Computed values

V2N (P-31m, no. 162), Cu diffusion by exchange with a vacancy, occupying the V lattice site, associated with a missing V atom | r2SCAN (remark: not checked against measurements) | solute–vacancy binding energy (positive = attractive) 0.33 eV
TiSi2 (Fddd, no. 70), La diffusion by exchange with a vacancy, replacing silicon, with a silicon-site vacancy as its partner, axes labelled in order of increasing length a, b, c | optB86b-vdW on r2SCAN geometries (remark: not checked against measurements; may not be converged with the cell's size) | solute–vacancy binding energy (positive = attractive) 1.86 eV
Ti5Si3 (P6_3/mcm, no. 193), Sn diffusion by exchange with a vacancy, occupying the Ti lattice site, associated with a missing Ti atom | r2SCAN (remark: not checked against measurements) | solute–vacancy binding energy (positive = attractive) 0.33 eV
Mo2C (Pbcn, no. 60), Cu diffusion by exchange with a vacancy, substituting for Mo, with an Mo vacancy partner, cell setting a < c < b | RPBE on r2SCAN geometries (remark: not checked against measurements) | solute–vacancy binding energy (positive = attractive) 0.30 eV
WSi2 (I4/mmm, no. 139), Sn diffusion by exchange with a vacancy, occupying the Si lattice site, associated with a missing Si atom | RPBE on r2SCAN geometries (remark: not checked against measurements; may not be converged with the cell's size) | solute–vacancy binding energy (positive = attractive) 0.50 eV
ZrN (Fm-3m), Ni migration by the vacancy mechanism, on N's site, paired with a vacancy of N | RPBE on r2SCAN geometries (remark: not checked against measurements) | solute–vacancy binding energy (positive = attractive) 0.04 eV
NiAl (Pm-3m, no. 221), Li diffusion by exchange with a vacancy, occupying the Al lattice site, associated with a missing Al atom | r2SCAN (remark: not checked against measurements) | solute–vacancy binding energy (positive = attractive) 0.03 eV
CuAl2 (I4/mcm, no. 140), Zn diffusion by exchange with a vacancy, occupying the Al lattice site, associated with a missing Al atom | r2SCAN (remark: not checked against measurements) | solute–vacancy binding energy (positive = attractive) 0.16 eV